{"formula": "dissociation step *CH₂C(C)C(C)CHCHCC → *CH₂C(C)C(C)CHCHC + *C on the (0001) facet of Ru", "xc": "optB88-vdW//rev-vdW-DF2", "remark": "not checked against measurements", "reaction energy (each species adsorbed separately) [eV]": -0.61}
{"formula": "dried amorphous SiO₂ surface exposing strained Si sites (free OH density 1.4 nm⁻²)", "case": "reaction SnCl4 → SnCl3* + Cl*, 1.45 nm² cell", "xc": "HSE06-D3(BJ)//r2SCAN+rVV10", "remark": "not checked against measurements; one patch of a glass that a learned potential made; the slab has a lower form", "reaction energy (from the separated reactants to the adsorbed products) [eV]": -1.40}